Simulation summary

| crystal | symmetry | functional | result |
|---|---|---|---|
| CaBi$_4$S$_7$ | Cm, No. 8 | r²SCAN+rVV10 | electron effective mass along the b axis 0.16 m₀; electron effective mass along a 0.27 m₀; effective mass of electrons along the ab-plane normal 48 m₀ |
| MgRhPt | Imma | DFT (r2SCAN) | theoretical E$_{gap}$ 0.00 eV |